Simulation summary

According to ωB97M-V//ωB97X-D3(BJ), the formation of the CrOCl(NH2)⁺/O⁻ ion pair in electron collisions with free CrO2Cl(NH2) molecules (remark: not checked against measurements; unsure, as CCSD(T) disagrees; the double hybrid and the other functionals disagree; spin-contaminated) has a thermochemical threshold energy at 0 K of 11.72 eV.

According to r²SCAN+rVV10, the ligand transfer F* + SiHCl(CH3)2 → Cl* + SiHF(CH3)2, which hands Cl to a top Hf atom (originally bonded to 5 F and 3 O) on fluorinated (-111)-oriented slab of monoclinic HfO2 with 18.3 × 10¹⁴ fluorine atoms per cm² (periodic surface cell, 1.31 nm² in area) (remark: the ligand ends on another atom; the starting site has a lower form; the surface is metastable, as it has a lower form) has a zero-point correction to the reaction energy (from the separated reactants to the separated products) of 0.00 eV.

At the PBEsol ΔSCF on r²SCAN geometries level, O on N's site in Si2N2O [Cmc21] (charge +1, atom: O with 3 Si at 1.77 to 1.80 Å, part of the defect) (remark: such values missed their lab check) shows a core-level O 1s binding-energy shift (relative to the perfect crystal) of 2.90 eV.

According to PBEsol + harmonic transition-state theory on rescaled r²SCAN geometries and vibrations, diffusion of interstitial carbon in zirconium mononitride [Fm-3m] (at rest C takes a site of N and pushes that atom out, under 1 bar each of CH4 and H2, as if the solution stayed dilute and no compound formed) (remark: not checked against measurements) has a log10 of the permeability in atoms/(m s) (100 °C) of -71.7, a log10 of the permeability in atoms/(m s) (400 °C) of -27.3 and a log10 of the permeability in atoms/(m s) (800 °C) of -6.5.

At the CCSD(T)//ωB97X-D3(BJ) level, gaseous InMe(O2CH) (name: (formato)(methyl)indium) (remark: not checked against measurements) shows a vertical ionization energy of 7.81 eV, an adiabatic ionization energy of 6.76 eV, a vertical electron affinity of 1.46 eV, an adiabatic electron affinity of 1.93 eV and an anion vertical detachment energy of 2.40 eV.

At the r²SCAN+rVV10 level, (Mg, Si)-codoped w-GaN with Mg on 16.7% and Si on 16.7% of cation sites (unstressed, one Ga32Mg8Si8N48 SQS, uniform polarity inversion across the flat-layer hexagonal state) shows a mean travel of the anions relative to the cations of 1.250 Å and an effective charge of an anion over its travel of -2.99 e.

At the PW6B95-D3(BJ)//ωB97X-D3(BJ) level, the reactant complex of the gas-phase oxidative addition Rh(C2H4)(acac) + Si2H6 → Rh(C2H4)(SiH3)2(acac) (singlet; acac: acetylacetonate) (remark: not checked against measurements) shows an enthalpy at 298 K relative to the separated reactants of -162.3 kJ/mol.

At the r2SCAN level, a Ga atom (bonded to 4 O; 3.48 Å from the defect) at an O vacancy holding two H (charge +2; as one H on metal and a hydroxyl; the missing O was bonded to 1 In and 2 Ga; nearest metals In at 2.0 Å, Ga at 2.2 Å, Ga at 2.2 Å, Ga at 3.2 Å and In at 3.3 Å) in amorphous In-Ga oxide (In:Ga = 1:1) (remark: such values missed their lab check; a learned potential made the glass; the structure isn't a minimum in HSE06) shows a quadrupole coupling C_Q of ⁷¹Ga of -18.8 MHz and a field-gradient asymmetry η of 0.43.